Computed values

B1 PbTe(001) surface, thickness t = 12.9 Å by DFT (LDA) → ionisation energy 4.7 eV [experimental value: PbTe (Fm-3m): ionisation energy = 4.9 eV (photoemission threshold)]
SnHgCO(11-20) surface [R3m, rhombohedral], thickness t = 7.2 Å by DFT-PBE → ionisation energy 5.3 eV
ordered AlP0.6As0.4(11-20) surface [R3m, rhombohedral], thickness t = 3.9 Å by DFT (r2SCAN) → ionisation energy 6.1 eV
SrCaTi2O6 [I-42m], (100) surface, 5.4 Å film by DFT-PBE → ionisation energy 5.4 eV
Ga3Se2S [Cm, monoclinic], two-dimensional crystal, layer number N = 1 by vdW-DF-C09 (remark: doubtful) → ionisation energy 6.0 eV
ordered Sc0.5Al0.25In0.25N(010) surface [Cm, monoclinic], thickness t = 7.8 Å by BLYP → ionisation energy 3.5 eV
WMoS4 [Pmma], sheet, 1 layer by DFT-PBE → ionisation energy 5.8 eV
AgAlO2 [Pna21], (010) surface, 10.3 Å film by RPBE → ionisation energy 5.7 eV